DFT results

HSE06 gives an interstitial hydrogen atom complexed with platinum at a substitutional site in elemental silicon (Si) (most favourable atomic arrangement for each defect charge) (remark: the spin is unsure; it may have changed its form) an E$_v$-referenced 0/-1 charge-state transition energy at +2% biaxial strain in the (001) plane, most favourable orientation of 0.531 eV and an ε(0/-1) − E$_{VBM}$ for the lowest-energy orientation under [110] uniaxial stress at +1% strain of 0.607 eV.